Computed values

A C atom (in C2H5; bonded to 2 H and C, and to Si of the surface) of reacted AlEt3 (split into C4H10Al (on O) and C2H5 (on Si)) on dried amorphous SiO2, with strained, exposed Si and 1.4 free OH per nm² (coverage 0.69 per nm²) was studied in r2SCAN on r2SCAN+rVV10 geometries (remark: one small patch, and a learned potential made the glass; the surface is metastable, as it has a lower form; other products may be lower), where its initial-state Bader charge of C (no core hole) equals -0.69 e, its C Bader charge (core-hole state, incl. hole charge) equals -1.38 e and its Bader electron gain ΔN of the adsorbate in response to core ionization (overestimates the transferred charge) equals 0.21.